1. c-silicon, Ru_{i} center, charge 0, spin 1, about Td symmetry, nucleus: Si with 4 Si at 2.35 to 2.39 Å and 1 Ru at 2.74 Å, 2.74 Å from the atom with the most spin, mean of 6 alike: DD-PBE0 on HSE06 geometries (remark: the isotropic part lacks core polarization) isotropic ²⁹Si hyperfine coupling a 0.22 MHz, axial ²⁹Si hyperfine coupling b (A∥ = a + 2b) 0.58 MHz
2. 4H-silicon carbide, V_{C}–V_{Si} complex, 4H polytype, charge +1, spin 3/2, on the hexagonal site of C and the hexagonal site of Si, about C3v symmetry, nucleus: Si with 4 C at 1.88 to 1.89 Å, 3.58 Å from the atom with the most spin, mean of 3 alike: PBEsol on HSE06 geometries (remark: a state with opposed spins is lower; not HSE06's ground state; not a gapped ground state in this method; the isotropic part lacks core polarization) isotropic ²⁹Si hyperfine coupling a 0.58 MHz, axial ²⁹Si hyperfine coupling b (A∥ = a + 2b) -0.10 MHz